Computed values

* ordered Mg0.25Hg0.75Se (P-43m): r2SCANh calculated band gap 0.76 eV
* Hf3MoN4(210) surface (Pm-3m): r²SCAN surface energy 2.13 J/m2